the gas-phase DEA reaction IrHF + e⁻ → IrF⁻ + H was studied in B2GP-PLYP-D3(BJ)//ωB97X-D3(BJ) (remark: not checked against measurements; a ground state's spin is unsure), where its thermochemical threshold at 0 K equals 1.07 eV.